Simulation summary

trigonal K2RuCl6 [P-3m1, trigonal]
functional: rSCAN
magnetic moment per atom: 0.2 μ_B/atom

Co2AlCu [P4mm]
functional: HSE
magnetic moment per atom: 0.9 μ_B/atom

tetragonal Ba2CuSi2O7 [P-42_1m, tetragonal]
functional: HSE
magnetic moment per atom: 0.1 μ_B/atom

TiPt6Ge6 [P6/mmm]
functional: MS1
magnetic moment per atom: 0.1 μ_B/atom

cubic PuCd3 [Pm-3m, cubic]
functional: GGA-PBEsol
remark: not the ground state
magnetic moment per atom: 0.0 μ_B/atom

tetragonal RbMnSb [P4/nmm, tetragonal]
functional: HSE
magnetic moment per atom: 0.0 μ_B/atom

monoclinic HfZr2VN4 [Cm, monoclinic], +1.5% axial strain in the [100] direction
functional: HSE
magnetic moment per atom: 0.0 μ_B/atom

DySnO [P4/nmm]
functional: WC
remark: not the ground state
magnetic moment per atom: 1.6 μ_B/atom

trigonal Co3CuAg4 [P3m1, trigonal]
functional: rVV10
magnetic moment per atom: 0.6 μ_B/atom

tetragonal Ir12Co2Ni [I4/m, tetragonal], (001) in-plane biaxial strain of +1.6%
functional: rMS-RPBEl
magnetic moment per atom: 0.3 μ_B/atom

tetragonal NpAsS [P4/nmm, tetragonal]
functional: HSE
remark: doubtful: the k-mesh, or the interpolation on it, may be too coarse
magnetic moment per atom: 1.2 μ_B/atom

A-Gd2O3
functional: GGA-PBEsol
magnetic moment per atom: 2.8 μ_B/atom

tetragonal Ni9AlSn2 [I4/mmm, tetragonal], ordered, space group I4/mmm, 56% unlike pairs
functional: GAM
magnetic moment per atom: 0.1 μ_B/atom

CoI2, two-dimensional structure, fixed CdI2 cell
functional: HSE
magnetic moment per atom: 1.0 μ_B/atom

WFe2Pt [I-4m2]
functional: TASK
magnetic moment per atom: 1.0 μ_B/atom

orthorhombic MnGeSb2O8 [Cmmm, orthorhombic]
functional: r2SCAN+rVV10
remark: not the ground state
magnetic moment per atom: 0.4 μ_B/atom

tetragonal Mn3GeTe4 [I-42m, tetragonal], fixed Cu3GeTe4 cell
functional: GGA-PBEsol
magnetic moment per atom: 1.5 μ_B/atom

R-phase BiFeO3, (11-20) in-plane biaxial strain of +1%
functional: mTASK
magnetic moment per atom: 0.0 μ_B/atom
experiment: BiFeO3 (perovskite): saturation moment per atom = 0.01 μB (in a saturating field, 5 K, weak ferromagnetism of canted antiferromagnet, epitaxial film, SQUID magnetometry)

tetragonal Mn2PdAuSb2 [P-4m2, tetragonal]
functional: GGA-PBEsol
magnetic moment per atom: 1.5 μ_B/atom

tetragonal URh2Si2 [I4/mmm, tetragonal], (110) in-plane biaxial strain of +3.6%
functional: r²SCAN
magnetic moment per atom: 0.0 μ_B/atom

tetragonal Ni3Zn [I4/mmm, tetragonal]
functional: MS1
magnetic moment per atom: 0.4 μ_B/atom

tetragonal FeCoNi6 [P4/mmm, tetragonal]
functional: PBEsol+SOC
magnetic moment per atom: 1.0 μ_B/atom

Ni4P2O9 [Pnma]
functional: PBEsol+U
magnetic moment per atom: 0.5 μ_B/atom

TiVO4 [P-421m]
functional: HSE
magnetic moment per atom: 0.2 μ_B/atom